DFT (r2SCAN) gives Sr₂FeRuO₆ [P4/mmm] a formation energy of -2.20 eV/atom.